First-principles data

Calculations on orthorhombic antiperovskite Sr₃SiO(001) with a cuprite Cu₂O(110) overlayer, coincidence cell 2 with r2SCAN+rVV10 yield a work of separation of 2.48 J/m², a shortest distance across of 2.00 Å and an interface dipole of 1.36 eV.